[GGA-PBEsol] InS, P substituting for S in a sheet, 12.5% P (remark: doubtful): net μ_spin per cell = 0.994 μ_B
[PBE+D3(BJ)] MoSTe (space group #186), 2D slab, 1L: theoretical band gap Eg = 1.16 eV
[LDA] HfSn2Se6 (space group #12) (remark: doubtful): DOS within ~0.2 eV of EF = 0.165 states/eV per atom
[GGA-PBE] Zn2Al5 (space group #12), mercury incorporated on the zinc sublattice, sublattice concentration 1/10: unit-cell edge length a = 9.668 Å, lattice parameter b = 2.866 Å, cell parameter along the c axis = 8.398 Å, average bond length at the dopant site (12 nearest neighbors) = 2.930 Å, relative change in mean atomic volume = 1.510 %